Simulation summary

MoPtS4, atomically thin sheet | DFT-HSE06 | calculated electronic band gap 0.0 eV
BiRuO3 (space group P4mm) | DFT-PBE (remark: doubtful: it includes the strain energy of another functional's geometry) | E_f -0.7 eV/atom